{"formula": "strontium thioaluminate", "sg": "Cccm", "case": "at 300 kelvin", "xc": "r2SCAN meta-GGA", "median MFP of heat-carrying phonons [nm]": 15, "κ-weighted median phonon speed [km/s]": 2.9, "τ_median of heat-conducting phonons [ps]": 5.1}
{"formula": "ThTe2I2", "sg": "C2/m", "case": "at 300 kelvin", "xc": "r²SCAN+rVV10", "median MFP of heat-carrying phonons [nm]": 26, "κ-weighted median phonon speed [km/s]": 1.2, "τ_median of heat-conducting phonons [ps]": 20}